Simulation summary

Within r2SCAN+D3(BJ), a sheet of Au2SO4 (space group Fddd) (4 layers) is found to have a cleavage energy of 0.36 J m-2.
Within r2SCAN+rVV10, ordered Sn0.25Ge0.125Si0.625 (space group Amm2) (remark: doubtful: the gap is so narrow that the bands may be inverted) is found to have a mh* (harmonic average over directions) of 0.148 m_e.
A neutral zinc monovacancy in Zn4Sr3Sb4 (space group C2/m) (33-atom supercell, elemental reference states) was studied in PBEsol, where its formation energy E_f equals -0.53 eV.
A (10-10) film of Ru (about 12 Å thick, with Cu for the outermost Ru) was studied in LDA, where its density of states within about 0.2 eV of the Fermi energy equals 1.025 states/eV per atom.